When tetragonal Ag<sub>3</sub>In<sub>8</sub>Ga intermetallic (space group #139) is calculated with DFT (r2SCAN), the ΔH<sub>f</sub> is -0.05 eV atom⁻¹.

When kesterite Cu<sub>2</sub>BeSnSe<sub>4</sub> is calculated with DFT (r2SCAN), the ΔH<sub>f</sub> is -0.49 eV atom⁻¹.